Calculated properties

VMoN<sub>2</sub> [R-3m, No. 166]
functional: PBE
density of electronic states g(E) within roughly 0.2 eV on either side of the Fermi level: 0.818 states/eV per atom
mean Fermi velocity ⟨v<sub>F</sub>⟩: 3.937 10⁵ m/s

Ba2ZnBi2 [Ibam]
functional: PBE
ΔE<sub>f</sub>: -0.76 eV atom⁻¹